* LaRhAsF (P4/nmm): rVV10 (remark: doubtful: it includes the strain energy of another functional's geometry) enthalpy of formation -2.04 eV per atom
* TaNi4Ga (C2/m): r2SCAN+rVV10 enthalpy of formation -0.29 eV per atom
* Ta2Ni3Rh (Amm2): PBEsol enthalpy of formation -0.37 eV per atom
* Nb2TiVO8 (Imm2): PBEsol enthalpy of formation -2.72 eV per atom
* Au2Ag (I4/mmm): SevenNet-0 (machine-learned potential) enthalpy of formation -0.04 eV per atom
* LiC12 (P6/mmm): r2SCAN+D4 (remark: doubtful: it includes the strain energy of another functional's geometry) enthalpy of formation -0.10 eV per atom
* ordered Sr1.5Ca1.5Sn5 (C2): SevenNet-0 (machine-learned potential) enthalpy of formation -0.58 eV per atom
* Cs2GeCl5Br (I4mm): r2SCAN enthalpy of formation -1.62 eV per atom